Formula & Space group & System & Method & Remark & Specific surface energy [J m-2] \\
\hline
RbAl(SeO₄)₂ & P3̄, trigonal & (101̄0)-oriented surface & r²SCAN & - & 0.51 \\
La2Fe3O7 & P21 & (031) surface & r²SCAN & may be polar & 0.98 \\
Y₂Mn₃Al & R3̄m, rhombohedral & (0001)-oriented surface & r²SCAN & - & 1.46 \\
YThCrCoSi₄ & Pmmn, orthorhombic & (013)-oriented surface & r²SCAN & - & 1.63 \\
MoMn₅C₂ & Cmmm, orthorhombic & (100)-oriented surface & r²SCAN & - & 1.23 \\
Mg₂ScTi₂VN₆ & P3m1, trigonal & (011̄3)-oriented surface & GGA-PBEsol & - & 1.48 \\
Cr₃Mn₂ & I4/mmm, tetragonal & (118)-oriented surface & r²SCAN+rVV10 & - & 2.39 \\
Co3Se4 & C2/m & (30-1) surface & r²SCAN & - & 0.54 \\
HfCo₂Be & Fm3̄m, cubic & (110)-oriented surface & r²SCAN & - & 2.16 \\
Mn₂RuO₆ & P4₂/mnm, tetragonal & (211)-oriented surface & r²SCAN & - & 1.63 \\
NaMnVO₄ & Pnma, orthorhombic & (110)-oriented surface & r²SCAN+U+rVV10 & - & 0.82 \\
Cu2Mn3Se4 & P-43m & (110) surface & r²SCAN & - & 0.46 \\
Hf₄Os₃Au & Im3̄m, cubic & (110)-oriented surface & r²SCAN & - & 2.10 \\
Be₃SiB₂ & Pn3̄m, cubic & (221)-oriented surface & r²SCAN & - & 1.58 \\
NaHgAs & Pnma, orthorhombic & (102)-oriented surface & r²SCAN & - & 0.37 \\
Mn2Fe2Co & R-3m & (01-15) surface & r²SCAN & - & 2.01 \\
NbV₅Au₂ & P4̄m2, tetragonal & (221)-oriented surface & r²SCAN & - & 2.45 \\
LaSbS & P4/nmm & (110) surface & r²SCAN+rVV10 & - & 0.80 \\
Ba₄MgAgSi₂ & I4/mcm, tetragonal & (110)-oriented surface & r²SCAN & - & 0.43 \\
Cs₃AuSn₄ & P4̄m2, tetragonal & (221)-oriented surface & r²SCAN & perhaps lowered by a distortion & 0.24 \\
FeRhAl₂ & I4/mmm, tetragonal & (101)-oriented surface & r²SCAN & - & 2.14 \\
Cs₆Ba₂CaI₁₂ & R3̄, rhombohedral & (112̄0)-oriented surface & r²SCAN & - & 0.11 \\
TaRu₃B & Pm3̄m, cubic & (110)-oriented surface & r²SCAN & - & 2.89 \\
V₂SiO₄ & Pnma, orthorhombic & (010)-oriented surface & r²SCAN+U & - & 1.18 \\